First-principles data

- monoclinic Cu2HfTe3 (C2/m), evaluated at temperature T = 300 K: DFT-r2SCAN median group velocity of heat-carrying phonons along the direction of highest thermal conductivity 1.4 km s⁻¹, median relaxation time of heat-carrying phonons along the highest-κ direction 21 ps